formula & symmetry & system & method & result \\
\hline
pseudobrookite magnesium dititanate(001) & - & thickness t = 10.1 Å & DFT (PBEsol) & E$_{vac}$ − E$_{CBM}$ 4.04 eV \\
MgZnO$_{2}$ & P4/mmm & - & MACE-MPA-0 (machine-learned potential) & Debye temperature from elastic constants 638.7 K \\